DFT results

At the r2SCAN level, V3Ni4Pt2 [Immm] shows a cell volume per atom of 12.3 Å3/atom.
According to the study of a defect (r2SCAN, against HSE06's band edges), interstitial Ag in BeB2O4 [R-3] has a defect formation enthalpy at mid-gap E$_{F}$ under the growth conditions most favourable to the defect of 5.65 eV and a formation energy of interstitial Ag at mid-gap, referenced to elemental Ag of 5.65 eV.